First-principles data

Within HSE03, the (001) surface of nickel copper telluride (NiCuTe) [P4/nmm, #129] (5.8 Å film) is found to have a density of states within about 0.2 eV of the Fermi level of 0.513 states/eV per atom.
Au8Sn [I4/mmm] was studied in PBEsol+D3(BJ)-ATM, where its density of states within about 0.2 eV of the Fermi level equals 0.318 states/eV per atom.
A film, in (001) orientation, of tungsten nickel silicide (WNiSi) (about 10 Å thick (on the ordered crystal's own axes), with Ti for the outermost W) was studied in DFT (LDA), where its density of states within about 0.2 eV of the Fermi level equals 0.768 states/eV per atom.
The (100) surface of CoSn2 intermetallic [I4/mcm, #140] (6.3 Å film) was studied in DFT-HSE06, where its density of states within about 0.2 eV of the Fermi level equals 0.522 states/eV per atom.
a (100)-oriented TbNi2B2C surface [I4/mmm, #139] (3.5 Å film) was studied in DFT-PBEsol, where its density of states within about 0.2 eV of the Fermi level equals 1.549 states/eV per atom, its spin polarisation near the Fermi level equals -66.56 % and its largest spin moment on one atom equals 5.748 μB.
The (100) surface of TaCo3 intermetallic [I4/mmm, #139] (7.2 Å film) was studied in DFT-HSE06, where its density of states within about 0.2 eV of the Fermi level equals 0.226 states/eV per atom, its spin polarisation near the Fermi level equals -9.18 % and its largest spin moment on one atom equals 1.960 μB.
Within DFT-PBEsol, the (10-10) surface of iron aluminum germanide (FeAl6Ge2) [P-62m, #189] (17.5 Å film) is found to have a density of states within about 0.2 eV of the Fermi level of 0.285 states/eV per atom.
The (110) surface of YSc4 [I4/m] (20.7 Å film) was studied in DFT-HSE06, where its density of states within about 0.2 eV of the Fermi level equals 1.357 states/eV per atom.
The (110) surface of CuAuSn intermetallic [F-43m, #216] (10.7 Å film) was studied in TM (remark: doubtful), where its density of states within about 0.2 eV of the Fermi level equals 0.404 states/eV per atom.
Within HISS, a freestanding sheet of TaSn3S4Se4 [Pm, #6] (1 layer) (remark: doubtful) is found to have a density of states within about 0.2 eV of the Fermi level of 0.186 states/eV per atom.
Within DFT-PBEsol, the (100) surface of tantalum cobalt silicide (Ta4CoSi) [I422, #97] (9.2 Å film) is found to have a density of states within about 0.2 eV of the Fermi level of 0.865 states/eV per atom.
Ti4Nb2Mo intermetallic [P-1, #2] was studied in HLE17, where its density of states within about 0.2 eV of the Fermi level equals 1.476 states/eV per atom.
The (001) surface of nickel vanadium oxide (NiVO4) [C2/m, #12] (18.0 Å film) was studied in DFT-r2SCAN, where its density of states within about 0.2 eV of the Fermi level equals 0.190 states/eV per atom, its spin polarisation near the Fermi level equals 96.60 % and its largest spin moment on one atom equals 1.002 μB.
The (100) surface of SrRhGa3 intermetallic [I4mm, #107] (13.0 Å film) was studied in DFT-PBEsol (remark: doubtful: the cell's symmetry or starting geometry may have kept it from a lower structure), where its density of states within about 0.2 eV of the Fermi level equals 0.563 states/eV per atom.
A film, in (100) orientation, of nickel germanide (Ni5Ge) (about 11 Å thick, with Pd for the outermost Ni) was studied in DFT-HSE06, where its density of states within about 0.2 eV of the Fermi level equals 0.313 states/eV per atom, its spin polarisation near the Fermi level equals -18.34 % and its largest spin moment on one atom equals 0.844 μB.
Within DFT-r2SCAN, PrCuSb2 [P4/nmm] is found to have a density of states within about 0.2 eV of the Fermi level of 0.533 states/eV per atom, a spin polarisation near the Fermi level of 45.58 % and a largest spin moment on one atom of 2.130 μB.
Within HISS+SOC, the (100) surface of Nb2Au intermetallic [P4/nmm, #129] (5.0 Å film) is found to have a density of states within about 0.2 eV of the Fermi level of 0.492 states/eV per atom.
Within HSEsol, a (11-20) film of Pt7Ni2 (about 7 Å thick ({211} on the underlying cubic axes)) is found to have a density of states within about 0.2 eV of the Fermi level of 0.582 states/eV per atom, a spin polarisation near the Fermi level of -29.64 % and a largest spin moment on one atom of 1.472 μB.
Within DFT-r2SCAN, the (11-20) surface of BaMg2Au [R3m] (4.8 Å film) is found to have a density of states within about 0.2 eV of the Fermi level of 0.666 states/eV per atom.
The (100) surface of zirconium palladium silicide (Zr2PdSi2) [Immm, #71] (3.8 Å film) was studied in r2SCAN+SOC, where its density of states within about 0.2 eV of the Fermi level equals 0.908 states/eV per atom.
VMo4Ir5 intermetallic [P4/mmm, #123] was studied in r2SCAN+SOC, where its density of states within about 0.2 eV of the Fermi level equals 0.667 states/eV per atom.
Within DFT-PBEsol, a film, in (110) orientation, of ScPt2In intermetallic (about 9 Å thick) is found to have a density of states within about 0.2 eV of the Fermi level of 0.406 states/eV per atom.
The (11-20) surface of lanthanum silver silicide (La2AgSi3) [P-6m2, #187] (4.2 Å film) was studied in DFT-r2SCAN, where its density of states within about 0.2 eV of the Fermi level equals 0.476 states/eV per atom.
Within DFT-PBEsol, the (10-11) surface of scandium hafnium nitride (Sc4HfN4) [R-3m, #166] (11.0 Å film) is found to have a density of states within about 0.2 eV of the Fermi level of 0.512 states/eV per atom.
Within MS-PBEl, the (110) surface of BaCa2Mg intermetallic [P4/mmm, #123] (11.1 Å film) is found to have a density of states within about 0.2 eV of the Fermi level of 1.349 states/eV per atom.
Within DFT (LDA), the (10-11) surface of LaMn6Sn4Ge2 [P6/mmm] (12.2 Å film) is found to have a density of states within about 0.2 eV of the Fermi level of 0.699 states/eV per atom, a spin polarisation near the Fermi level of -16.75 % and a largest spin moment on one atom of 3.513 μB.
Within DFT (LDA), LaAu2Ag2 intermetallic [I4/mmm, #139] is found to have a density of states within about 0.2 eV of the Fermi level of 0.421 states/eV per atom.
A film, in (101) orientation, of Sr2Ag2In intermetallic (about 9 Å thick (on the ordered crystal's own axes), with Ca for the outermost Sr) was studied in DFT-r2SCAN, where its density of states within about 0.2 eV of the Fermi level equals 0.640 states/eV per atom.
The (001) surface of BaAgSn intermetallic [P213, #198] (14.5 Å film) was studied in DFT-PBEsol, where its density of states within about 0.2 eV of the Fermi level equals 0.608 states/eV per atom.
Within rev-vdW-DF2, the (11-20) surface of CaAuAs [P-6m2] (15.2 Å film) is found to have a density of states within about 0.2 eV of the Fermi level of 0.288 states/eV per atom.
Within DFT-HSE06, the (010) surface of lanthanum copper oxide (La2Cu2O5) [Pbam, #55] (15.6 Å film) is found to have a density of states within about 0.2 eV of the Fermi level of 0.199 states/eV per atom.
The (100) surface of VPd [Pnma] (9.2 Å film) was studied in DFT-r2SCAN, where its density of states within about 0.2 eV of the Fermi level equals 0.791 states/eV per atom, its spin polarisation near the Fermi level equals 37.90 % and its largest spin moment on one atom equals 2.361 μB.